| Formula | System | Functional | Transition-state N–C bond length for the bond being broken [Å] | TS imaginary mode frequency with a frozen slab (absolute value) [cm^-1] | Bader charge on the adsorbate in the transition state (net) [e] | Zero-point energy correction to the forward activation energy [eV] |
|---|---|---|---|---|---|---|
| elementary step CH3C(C)NC* + * → CH3CC* + CN* on Ni(111) | - | rev-vdW-DF2 | 2.01 | 417 | -0.95 | -0.07 |
| reaction Me-amd* → CH3CNCH3* + CH3N* on Al-terminated RuAl(100) | Me-amd: N,N'-dimethylacetamidinate | rev-vdW-DF2 | 2.00 | 287 | -2.36 | -0.12 |
| CH3NC(CH3)NC* dissociation into CH3CNCH3* and CN* on the Al/Ni-terminated NiAl(110) surface | - | rev-vdW-DF2 | 1.85 | 293 | -2.04 | -0.07 |
| CH2C(CH2)NC(CH2)N* decomposition to CH2C(CH2)N* + CH2CN* on an Ni-terminated δ-Ni2Si(100) slab with axes labelled so that b < a < c | - | rev-vdW-DF2 | 2.06 | 282 | -2.02 | -0.09 |
| elementary step CH3CH(CH2)NC(CH3)NC(CH2)CH2* + * → CH3C(N)NC(CH2)CH2* + CH3CHCH2* on Cu(111) | - | rev-vdW-DF2 | 2.13 | 384 | -1.05 | -0.09 |
| the reaction CNC(CH3)NC* → CH3CNC* + CN* on Rh(111) | - | rev-vdW-DF2 | 2.01 | 365 | -0.81 | -0.10 |
| the reaction CHNC(CH3)NC* → CH3C(N)NC* + CH* on Al/Co-terminated CoAl(110) | - | rev-vdW-DF2 | 1.95 | 398 | -2.25 | -0.08 |
| the reaction CH2NC* → CH2* + CN* on Si-terminated IrSi(011) (axes b < a < c) | - | rev-vdW-DF2 | 2.53 | 163 | -1.07 | -0.12 |
| NCCN* dissociation to CCN* + N* at the (111) surface of iridium | - | rev-vdW-DF2 | 1.68 | 472 | -0.93 | -0.06 |
| CH3N(CH2)CH2CHN(CH2)CH3* dissociation into CH3NCH2CHN(CH2)CH3* and CH2* on the Co/Si-terminated CoSi(100) surface | - | rev-vdW-DF2 | 2.00 | 397 | -1.33 | -0.12 |
| CH3NCH2CHN(CH2)CH3* dissociation into CH3NCH2CH* and CH3NCH2* on the Ni/Si-terminated NiSi(111) surface | - | rev-vdW-DF2 | 2.29 | 259 | -2.38 | -0.13 |